Calculated properties

TaNb4CN4 (Amm2) | r2SCAN | DOS near EF (about ±0.2 eV) 0.311 states/eV per atom
tetragonal V₃Fe₃Ga₂C₂ (P4̄m2, tetragonal) | MACE-MPA-0 (machine-learned potential) | compression modulus 196 GPa
orthorhombic HfZrTi₂Si₈ (Amm2, orthorhombic), -2% biaxial strain in the (001) plane | PET-OMat-S (machine-learned potential) | volume 15.2 Å^3/atom
tetragonal TiVNbCo₉ (P4mm, tetragonal) | MACE-MPA-0 (machine-learned potential) | E_form -0.20 eV per atom
orthorhombic HfTi₂NbO₈ (Cmmm, orthorhombic) | PBE | maximum local spin moment 0.069 μ_B
monoclinic CaMgH₄ (P2₁/m, monoclinic) | PBEsol | calculated energy band gap 2.17 eV
tetragonal Bi₃FeAl₂O₉ (P4/mmm, tetragonal) | PBE | DOS near EF (about ±0.4 eV) 0.229 states/eV per atom | spin polarisation of the electronic states near the Fermi level -56.74 %
rhombohedral Ru₄Ge₃C (R3, rhombohedral) | HSE06 (remark: doubtful: the step to a band edge, which was taken from another method's bands, may not hold here) | calculated energy band gap 0.56 eV
monoclinic LiNbO₃ (C2/m, monoclinic) | SevenNet-0 (machine-learned potential) | total energy with respect to the R3̄c structure 25.37 meV atom⁻¹
Pb2SeTe (P4/mmm) | PBEsol (remark: without LO-TO splitting) | highest phonon wavenumber at q = 0 (without LO–TO splitting) 87 cm⁻¹
zinc-blende AlN, on the lattice of GaN | PBE | electron effective mass 0.38 m0
tetragonal Pb₂HfTiO₆ (P4mm, tetragonal) | PBEsol | hole eff. mass (directional harmonic avg.) 0.512 m0 | total energy with respect to the Amm2 structure -9.49 meV atom⁻¹
cubic CoAl₂O₄ (Fd3̄m, cubic) | LDA (remark: not the ground state) | maximum local spin moment 2.611 μ_B [experiment: ordered moment = 1.9 μB (spinel, for Co, collinear, along [001])]
orthorhombic Pb₂ZrHfO₆ (Pmm2, orthorhombic) | SevenNet-0 (machine-learned potential) | volume 14.9 Å^3/atom
sulvanite-type Cu₃NbS₄, +1% uniaxial strain along [001] | PBEsol | hole eff. mass (directional harmonic avg.) 0.757 m0 | E(ε) − E(0) 0.533 meV atom⁻¹ | tension-positive uniaxial stress 0.990 GPa
trigonal MgCd₂BeS₄ (P3m1, trigonal) | r2SCAN | electron effective mass 0.25 m0
BeMgO2 (P3m1) | SevenNet-0 (machine-learned potential) | E_form -2.54 eV per atom
Zn2GeSiN4 (P21), -0.5% biaxial strain in the (001) plane | LDA | volume 10.5 Å^3/atom
orthorhombic In₄GaP₅ (Imm2, orthorhombic), +3% uniaxial strain along [001] | PET-OMat-S (machine-learned potential) | volume 25.5 Å^3/atom
Be2Zn2SeSTe2 (P3m1) | revPBE | electron effective mass 0.28 m0
rhombohedral InGa₄P₃As₂ (R3m, rhombohedral) | PET-OMAD-S (machine-learned potential) (remark: without LO-TO splitting) | highest phonon wavenumber at q = 0 (without LO–TO splitting) 365 cm⁻¹
monoclinic Mg₂Zn₂Se₃Te (Cm, monoclinic) | PBE | E_form -0.88 eV per atom
orthorhombic Ta₂O₅ (Pmmn, orthorhombic), on the lattice of V2O5 | GLLB-SC | calculated energy band gap 4.91 eV [experiment: unstrained Ta2O5 (phase not stated): band gap = 4.0 eV (approximate)]
rhombohedral RuCo₂Ni₂Si₁₀ (R3̄m, rhombohedral), +2% biaxial strain in the (0001) plane | PBEsol | calculated energy band gap 0.00 eV
monoclinic GaInN₂ (Pm, monoclinic) | PBEsol | mass density 7.912 g/cc | nearest-neighbor distance averaged over all atoms 2.122 Å | a-axis lattice constant 5.533 Å | cell parameter along the b axis 3.128 Å | lattice constant c 7.732 Å | ∠(a, c) of the conventional cell 90.64 degrees
C1b MnNiSb | revPBE | total magnetic moment per atom 1.34 μ_B/atom [experiment: saturation moment per atom = 1.34 μB (C1b)]
cubic HfZrPtAl (F4̄3m, cubic) | PET-OMat-S (machine-learned potential) (remark: without LO-TO splitting) | highest phonon wavenumber at q = 0 (without LO–TO splitting) 236 cm⁻¹
trigonal CdPtSe₂ (P3̄m1, trigonal) | PBE | DOS near EF (about ±0.4 eV) 0.195 states/eV per atom
monoclinic In₃Al₂P₄Sb (Cm, monoclinic) | PBEsol | P-site bond length averaged over the 4 nearest neighbours 2.500 Å
WNbS2Te2 (P3m1), on the lattice of WVS2Te2 | PBE+D3(BJ) | nearest-neighbor distance averaged over all atoms 2.534 Å | Nb-site bond length averaged over the 3 nearest neighbours 2.437 Å
B2 ScCd (Pm-3m) | optB86b-vdW | volume 21.5 Å^3/atom
orthorhombic Zr₃GeO₈ (Immm, orthorhombic), -2% uniaxial strain along [010] | PBE0@PBE | calculated minimum vertical band gap 4.647 eV